formula  space group  system  functional  calculated direct gap Eg,dir [eV]
Sr3ZrHfTiO9  Amm2  at 3 GPa  rev-vdW-DF2  2.903